DFT results

1. cubic NiAl intermetallic (Pm-3m), vacancy-assisted platinum migration, Ni-site substitutional–vacancy pair, vacancy also on the Ni site: PBEsol on r²SCAN geometries (remark: the same calculation in r2SCAN missed its lab check) extrinsic diffusion activation energy (fixed vacancy concentration) 2.83 eV
2. the gas-phase dissociative ionization e⁻ + BH3 → BH2 + H⁺ + 2 e⁻: CCSD(T)//ωB97X-D3(BJ) (remark: not checked against measurements) thermochemical threshold at 0 K 18.08 eV
3. vapor-phase oxidative addition (OA) step Mo(CO)5 + CH3OH → MoH(CH3O)(CO)5: transition-state theory with Eckart tunneling on ωB97M-V//ωB97X-D3(BJ) (remark: this method missed its lab check on rates; may be far slower at low pressure) log10 k at 100 °C (high-pressure limit, k in cm³ molecule⁻¹ s⁻¹) -27.0, log10 k at 200 °C (high-pressure limit, k in cm³ molecule⁻¹ s⁻¹) -24.3, log10 k at 300 °C (high-pressure limit, k in cm³ molecule⁻¹ s⁻¹) -22.4, log10 k at 400 °C (high-pressure limit, k in cm³ molecule⁻¹ s⁻¹) -21.1
4. electron-impact polar dissociation of In(OSiH3) gas to SiH3O⁻ + In⁺: PBE0-D3(BJ)//ωB97X-D3(BJ) (remark: not checked against measurements) thermochemical threshold at 0 K 7.03 eV
5. Ba-doped tetragonal (P42/nmc) HfO2 with Ba on 3.12% of cation sites and compensating vacancies on 1.56% of O sites, Hf31BaO63 SQS supercell, one configuration, matched to the polar phase's (111) plane at 0% biaxial strain, own lowest-energy orientation: HSE06 on r²SCAN+rVV10 geometries (remark: not checked against measurements; the tetragonal cell is distorted, and is tetragonal only on average) highest occupied level relative to that of the polar Pca2_1 film, aligned at the anions -0.02 eV, conduction band edge relative to that of the polar Pca21 film, with levels aligned at the anions 0.36 eV
6. Si3Ge (P-4m2) with P on 2.08% of the Ge sites (2.5×10²⁰ cm⁻³), ordered alloy, periodic array of neutral dopants, at the undoped r2SCAN lattice, no spin-orbit coupling: DFT-r2SCAN (remark: not checked against measurements; the sampled k-points may miss some valleys) Fermi level position above the CBM 0.250 eV
7. polar orthorhombic (Pca21) Hf0.5Zr0.5O2 with Sb on 12.5% of the cation sites and compensating vacancies on 3.12% of the O sites, stress-free, one quasi-random Hf14Zr14Sb4O62 cell, single domain, axis 1 the long one and 3 along the polarization as counted from fluorite: DFT (LDA) (remark: not checked against measurements; functionals disagree widely) piezoelectric stress coefficient e33 -1.60 C/m2
8. bare (110) face of tungsten, reaction Hf(NO3)4 → HfN4O12* (with its ring open) at a full inhibitor layer of aniline (bound by aniline → C6H6N* + ½ H2; 2.0 per nm²), less one molecule per cell,, 1.48 nm² periodic slab model: rev-vdW-DF2//r²SCAN+rVV10 (remark: not checked against measurements; other bonds change too) reaction energy from the separated reactants to the adsorbed products -17.71 eV
9. aqueous conversion of [Cr(C2H7NO)(H2O)5]³⁺ (octahedral, quartet, ligand bound by 1 alcohol O, protonated at amine N) to [Cr(C2H7NO)(H2O)4]³⁺ (octahedral, quartet, ligand bound by 1 alcohol OH and 1 amine N, protonated at coordinated alcohol O), balanced by liquid water; ligand, in any protonation state: ethanolamine: ωB97M-V/SMD//B3LYP-D4 with no outer waters (remark: not checked against measurements) ΔG° at 25 °C 1.6 kJ mol⁻¹
10. aqueous cleavage of the B-O bond of B(OH)2-OPO(OH)2 (a cluster model of borophosphosilicate glass) by HF2⁻, 3 additional explicit H₂O, etchant at 1 mol L⁻¹, associative reaction path: r²SCAN-D4/SMD//B3LYP-D4 (remark: this method missed its lab check) ΔG of the reactant complex vs. separated reactants (25 °C) -43.4 kJ mol⁻¹, ΔG_TS1 referenced to the separate reactants (B–F bond making and H transfer, T = 25 °C) -11.6 kJ mol⁻¹, Gibbs free energy of the intermediate (adduct) relative to the separated reactants at 25 °C -43.5 kJ mol⁻¹, G_rel(TS2) at 25 °C (B–O bond rupture, isolated reactants = 0) -23.4 kJ mol⁻¹, G_rel of the product complex (25 °C, reference: infinitely separated reactants) -49.8 kJ mol⁻¹
11. F-atom loss on electron ionization of gaseous SiFI3 (products: SiI3⁺ + F + 2 e⁻): r²SCAN-D4//ωB97X-D3(BJ) (remark: not checked against measurements) thermochemical threshold at 0 K 13.28 eV
12. an isolated pair of neutral Ca and Pd atoms, lowest electronic state found, head-on collision, by centre-of-mass energy: scalar-relativistic CCSD(T) (remark: not checked against measurements) minimum approach distance at an energy of 1000 eV 0.587 Å, minimum approach distance at an energy of 3000 eV 0.4007 Å
13. the gas-phase dissociation Co(NH2) → Co + NH2: ωB97M-V//ωB97X-D3(BJ) (remark: not checked against measurements; spin-contaminated) bond dissociation energy at 0 K 2.99 eV
14. amorphous indium gallium zinc oxide with an atomic ratio of In:Ga:Zn = 1:1:4, O atom (bonded to 1 Ga and 2 Zn; to 1 In, 1 Ga and 2 Zn without the defect; 2.67 Å from the defect) at an O vacancy holding one H (charge +1; as H on metal; the missing O was bonded to 1 In, 1 Ga and 1 Zn; nearest metals In at 1.8 Å, Zn at 2.5 Å, Ga at 2.6 Å, In at 3.2 Å and Zn at 3.4 Å): DFT-r2SCAN (remark: such values missed their lab check; a learned potential made the glass) nuclear quadrupole coupling constant C_Q of ¹⁷O 5.08 MHz, quadrupolar asymmetry 0.40
15. gas-phase reaction SbH2(NEtMe) → SbH3 + MeN=CHMe: PBE0-D3(BJ) imaginary frequency of the transition state (absolute value) 815 cm-1, transition-state C-H bond length (bond being broken) 2.034 Å, transition-state Sb-N bond length (bond being broken) 2.176 Å, d(Sb-H) of the forming bond in the transition state 2.108 Å
16. reaction Al(MeCp)I* → AlI* + (MeCp)* on Al/Sc-terminated Al3Sc(111): rev-vdW-DF2 breaking Al-C bond distance at the TS 2.24 Å, imaginary frequency of the transition state (magnitude, rigid slab) 54 cm-1, zero-point energy correction to the forward activation energy -0.03 eV